rev-vdW-DF2//r²SCAN+rVV10 run on otherwise hydrogen-terminated 4H-SiC(000-1) surface with steps one bilayer high, reaction Si2H6(g) → SiH3* + SiH3* (dissociative adsorption) at two neighbouring atoms of a step's edge (bare Si and bare Si), surface cell area 2.62 nm² (remark: not checked against measurements; a structure isn't fully relaxed; its electronic state is in doubt) finished: reaction energy from separated reactants to product = -2.70 eV
ωB97M-V//r²SCAN+rVV10 with a CCSD(T) cluster correction run on biaxially strained H-covered Si(001)-(2×1), ε = −1.5%, reaction H(g) + H* → H2(g) (abstraction by a radical) at a surface Si atom, surface cell area 2.29 nm² (remark: not checked against measurements) finished: net reaction energy including product desorption, from separated reactants to separated products = -1.03 eV, ΔE_rxn from the separated reactants to the adsorbed products, prior to desorption = -1.07 eV, energy needed to release the adsorbed product into the gas phase = 0.03 eV
optB88-vdW//r²SCAN+rVV10 run on clean cobalt (0001) surface, reaction Ru(tmm)(CO)3 → C7H5O3Ru* + H* (by C-H scission; Ru(tmm)(CO)3 = tricarbonyl(trimethylenemethane)ruthenium) at a full inhibitor layer of (dimethylamino)trimethylsilane (bound by SiMe3(NMe2) → SiC5H14N* + ½ H2; 2.0 per nm²), less one molecule per cell,, 1.47 nm² surface unit cell (remark: not checked against measurements; no path to this product was searched) finished: reaction energy before product desorption, relative to the separated reactants = -2.73 eV
rev-vdW-DF2 run on dissociation of adsorbed Al(CH2CHCH2)I2 into adsorbed Al(CH2CHCH2)I and I on the Al/Rh-terminated RhAl(110) surface (remark: this method puts whole depositions too far uphill) finished: energy change of the surface reaction, each species adsorbed on its own = -0.12 eV
optB88-vdW//rev-vdW-DF2 run on elementary step Si3H8* → SiH3SiH2SiH2* + H* on NiSi(111) (Ni/Si termination, Si precoverage 2.6 nm⁻²), 1.16 nm² surface supercell (remark: not checked against measurements) finished: energy change of the surface reaction, each species adsorbed on its own = -0.76 eV
RPBE//rev-vdW-DF2 run on the reaction CoCl2* + Al* → AlCl* + CoCl* on Al/Co-terminated CoAl(110) (remark: this method puts whole depositions too far uphill; the program warned about an electronic state) finished: energy change of the surface reaction, each species adsorbed on its own = -1.73 eV
rev-vdW-DF2 run on H2* + F* → HF* + H* on an Al-terminated Al3Ti(110) slab (remark: not checked against measurements) finished: energy change of the surface reaction, each species adsorbed on its own = 1.14 eV
RPBE//rev-vdW-DF2 run on the reaction MoO2Cl2* + AlH3* → AlH3Cl* + MoO2Cl* on Mo(110) (remark: this method puts whole depositions too far uphill; a bond is so stretched that an adsorbate may be little more than its pieces) finished: energy change of the surface reaction, each species adsorbed on its own = -0.25 eV
optB88-vdW//rev-vdW-DF2 run on the reaction (CH3)3CNH* → (CH3)3CN* + H* on Si-terminated Mo5Si3(110) (remark: not checked against measurements) finished: energy change of the surface reaction, each species adsorbed on its own = -0.30 eV
rev-vdW-DF2 run on SiH2CH3(a) → SiHCH3(a) + H(a) on the Si-terminated (10-12) face of TaSi2 (remark: not checked against measurements; the surface itself rearranges) finished: energy change of the surface reaction, each species adsorbed on its own = -0.33 eV
r²SCAN+rVV10//rev-vdW-DF2 run on I abstraction from adsorbed SiIOC(CH3)(CHC(CH3)(O)), giving SiOC(CH3)(CHC(CH3)(O))* + I*, on Si-terminated CoSi2(111) (remark: not checked against measurements) finished: energy change of the surface reaction, each species adsorbed on its own = -0.03 eV
r²SCAN+rVV10//rev-vdW-DF2 run on H2* dissociation to 2 H* on Rh(111) pre-covered with 7.9 O atoms/nm², 1.01 nm² surface supercell (remark: not checked against measurements; the search may have missed a lower arrangement of the layer; the slab's lower magnetic state isn't used) finished: energy change of the surface reaction, each species adsorbed on its own = -0.55 eV
optB88-vdW//r²SCAN+rVV10 run on a-SiO2 with 4.1 F/nm², reaction MoCl5 → MoCl4* + Cl*, 1.45 nm² surface unit cell (remark: not checked against measurements; one patch of a glass that a learned potential made; the slab has a lower form) finished: reaction energy before product desorption, relative to the separated reactants = -1.04 eV
HSE06-D3(BJ)//r²SCAN+rVV10 run on otherwise clean pseudomorphic Ge0.875Sn0.125(001)-2×1 on Ge (−1.9% in-plane strain), reaction H* + H* → H2(g) (recombinative desorption) at neighbouring atoms of two dimers in one row (Ge-H and Ge-H), surface cell area 2.56 nm² (remark: not checked against measurements; a state with two lone dangling bonds may have a lower, spin-polarized form; one random arrangement of the alloy) finished: overall reaction energy, products separated = 1.00 eV, ΔE_rxn (adsorbed products, before desorption) = 0.90 eV, energy needed to release the adsorbed product into the gas phase = 0.10 eV
RPBE//rev-vdW-DF2 run on Al3Sc(111), Al/Sc-terminated: CCCC* → 2 C2* (remark: not checked against measurements; the surface itself rearranges) finished: energy change of the surface reaction, each species adsorbed on its own = -0.21 eV
r²SCAN+rVV10//rev-vdW-DF2 run on SiBrI2(a) → SiI2(a) + Br(a) on the Si-terminated (110) face of Mo3Si (remark: not checked against measurements) finished: energy change of the surface reaction, each species adsorbed on its own = 0.16 eV
HSE06-D3(BJ)//r²SCAN+rVV10 run on a-Si3N4 surface at coverages of 4.3 nm⁻² for F and 4.3 nm⁻² for NH, reaction Hf(NMe2)4 → Hf(NMe2)3* + NMe2* (opening one of the surface's Si-N bonds; Hf(NMe2)4 = tetrakis(dimethylamido)hafnium), 1.16 nm² surface unit cell (remark: not checked against measurements; its edge-sharing tetrahedra may be unusually reactive; one patch of a glass that a learned potential made; the slab has a lower form) finished: reaction energy before product desorption, relative to the separated reactants = -1.52 eV
optB88-vdW//rev-vdW-DF2 run on bond scission of adsorbed CHCF that gives CCF* and H* on iridium (111) (remark: not checked against measurements) finished: energy change of the surface reaction, each species adsorbed on its own = 0.81 eV
rev-vdW-DF2//r²SCAN+rVV10 run on hydroxylated monoclinic ZrO2(-111), with 2.3 terminal OH, 2.3 bridging OH and 2.3 H2O per nm², etch step *Zr + *OH + HCl(g) → *Zr-Cl + H2O(g) (HCl turning OH into H2O), 1.33 nm² supercell (remark: not checked against measurements) finished: reaction energy ΔE_r (free reactants → free products) = -0.37 eV, net energy change from separated reactants to separated products at the best site located = -0.44 eV, ΔE (separated reactants → adsorbed products) = -1.42 eV, energy required to desorb the volatile reaction product = 1.05 eV
RPBE//rev-vdW-DF2 run on reaction Cu(dmap)2* → Cu(CH3N(CH3)CH2C(CH3)O)(dmap)* + H* on Cu(111), dmap: 1-dimethylamino-2-propoxide (remark: this method puts whole depositions too far uphill) finished: energy change of the surface reaction, each species adsorbed on its own = -0.06 eV
rev-vdW-DF2//r²SCAN+rVV10 run on bare C54-TiSi2(001), reaction Hf(NMe2)4 → C8H23HfN4* + H* (by C-H scission; Hf(NMe2)4 = tetrakis(dimethylamido)hafnium) at a full inhibitor layer of aniline (bound by aniline → C6H6N* + H*; 4.5 per nm²), 1.57 nm² cell (remark: not checked against measurements; the inhibitors move aside, over an unknown barrier; the slab has a lower form) finished: reaction energy before product desorption, relative to the separated reactants = 1.29 eV
rev-vdW-DF2//r²SCAN+rVV10 run on bare GaN(10-10), etch step (*Cl)2(*N)GaCl → the surface without it + GaCl3(g) (GaCl3 leaving; once the site has reacted with 3 Cl2), 0.99 nm² cell (remark: not checked against measurements; it's only for a move to another site) finished: reaction energy (to the adsorbed products, before desorption) = -0.88 eV
rev-vdW-DF2//r²SCAN+rVV10 run on a-Al2O3 (7.2 OH/nm²), reaction [C2H5O]* + Mo(NtBu)2(NMe2)2 → NMe2* + [C2H5O]Mo(NtBu)2(NMe2) (Mo(NtBu)2(NMe2)2 = bis(tert-butylimido)bis(dimethylamido)molybdenum) at a full inhibitor layer of ethanol (bound by EtOH + OH* → C2H5O* + H2O; 5.4 per nm²), less one molecule per cell,, 1.11 nm² surface unit cell (remark: not checked against measurements; in the adsorbed product the ligand only bridges to the surface; one patch of a glass that a learned potential made; the slab has a lower form) finished: reaction energy before product desorption, relative to the separated reactants = 0.55 eV
rev-vdW-DF2 run on the reaction CH3CCHCCH3* → CH3CCHCCH2* + H* on Co/Si-terminated CoSi(100) (remark: not checked against measurements) finished: energy change of the surface reaction, each species adsorbed on its own = -0.15 eV
optB88-vdW//rev-vdW-DF2 run on formation of 2 SiH3* from Si2H6* on the Ru/Si termination of CsCl-type RuSi(110) (remark: not checked against measurements; an adsorbate has partly split) finished: energy change of the surface reaction, each species adsorbed on its own = 0.00 eV
r²SCAN+rVV10 run on clean tungsten (110) surface, reaction C2H3O2* → C2H3O* + O* at a full inhibitor layer of acetic acid (bound by AcOH → C2H3O2* + ½ H2; 7.4 per nm²), 1.48 nm² surface unit cell (remark: this method missed its lab check on layers' densities and losses; the products may lie far above their lowest places) finished: reaction energy to the adsorbed products = 2.00 eV
optB88-vdW//rev-vdW-DF2 run on the reaction HCHO* → HCO* + H* on Al-terminated RuAl(100) (remark: not checked against measurements) finished: energy change of the surface reaction, each species adsorbed on its own = 0.51 eV
optB88-vdW//rev-vdW-DF2 run on reaction RuO(dmbd)* → RuO* + dmbd* on Ru(0001), dmbd: 2,3-dimethylbutadiene (remark: this method puts whole depositions too far uphill) finished: energy change of the surface reaction, each species adsorbed on its own = 0.00 eV
optB88-vdW//rev-vdW-DF2 run on surface reaction CO(a) → C(a) + O(a) on the Ni(111) facet (remark: not checked against measurements) finished: energy change of the surface reaction, each species adsorbed on its own = 1.19 eV
HSE06-D3(BJ)//r²SCAN+rVV10 with a ωB97M-V cluster correction run on H-covered Si0.5Ge0.5(001) 2×1 surface, epitaxially strained by −2.0% to match Si, reaction H* + H* → H2(g) (recombinative desorption) at the two atoms of one dimer (Ge-H and Ge-H), surface cell area 2.36 nm² (remark: not checked against measurements; one random arrangement of the alloy; other bonds change too; the surface rearranged as it relaxed) finished: overall reaction energy, products separated = 1.52 eV, ΔE_rxn (adsorbed products, before desorption) = 1.43 eV, energy needed to release the adsorbed product into the gas phase = 0.09 eV
r²SCAN+rVV10 run on native cobalt oxide, modelled as wurtzite CoO(0001) with 5.7 bridging OH/nm², reaction [C5H7O2]* + Ru(tmm)(CO)3 → [C5H7O2]Ru(tmm)(CO)2* + CO (Ru(tmm)(CO)3 = tricarbonyl(trimethylenemethane)ruthenium) at a full inhibitor layer of acetylacetone (enol) (bound by Hacac + OH* → C5H7O2* + H2O; 2.8 per nm²), less one molecule per cell,, 1.40 nm² surface unit cell (remark: not checked against measurements; other bonds change too) finished: reaction energy before product desorption, relative to the separated reactants = 1.48 eV, net reaction energy with reactants and products at infinite separation = 1.69 eV
HSE06-D3(BJ)//r²SCAN+rVV10 run on (10-14) CoCl2 surface, ligand transfer Cl* + Zn(C2H5)2 → C2H5* + ZnCl(C2H5), which hands C2H5 to a top Co atom (originally bonded to 5 Cl), surface unit cell of 1.49 nm² (remark: not checked against measurements; its electronic state is in doubt) finished: reaction energy ΔE = E(separated products) − E(separated reactants) = 1.83 eV, ΔE_rxn (separated reactants → adsorbed products, before desorption) = 0.42 eV, energy of the desorbed gaseous product relative to its adsorbed state = 1.42 eV